vdW-DF2 run on ordered In0.8Ga0.2P (100) surface in I-4m2, 4.1 Å film finished: conduction band minimum below the vacuum level = 4.25 eV
r²SCAN run on ordered CaAgAl0.5Ga2.5 in Amm2 finished: ρ = 5.561 g/cm³, average nearest-neighbor distance = 2.702 Å, average distance from Ga to its 5 nearest neighbors = 2.677 Å, average distance from Al to its 5 nearest neighbors = 2.608 Å
GGA-PBEsol run on Ti2ZnN in P63/mmc, H_N, 1 in 8 finished: DOS near EF (about ±0.4 eV) = 0.632 states/eV per atom
HSE run on HfV3O8 in Pmmm, Fe_V (site 1 of 3), 1 in 9 finished: DOS near EF (about ±0.4 eV) = 0.043 states/eV per atom, spin polarization near EF = 100 %, cell spin magnetic moment = 12 μ_B, maximum local spin moment = 4.178 μ_B
HSE06+BSE run on Sc2In2Ga3N7 in Cm finished: BSE refractive index at 589 nm = 3.002
GGA-PBEsol run on RaWF6 in R-3m, neutral F_i, 24-atom cell, from the pure elements (remark: doubtful: it relaxed to a cell whose proportions differ from the given one's by over 8%) finished: formation energy E_f = -3.99 eV
optB86b-vdW run on BNbO4 in F-43m, P_O, 1 in 16 (remark: doubtful: it includes the strain energy of another functional's geometry) finished: substitution energy = 5.64 eV
HSE03 run on Mg2CdN2 (110) surface in I4/mmm, 6.6 Å film finished: theoretical smallest direct gap = 1.351 eV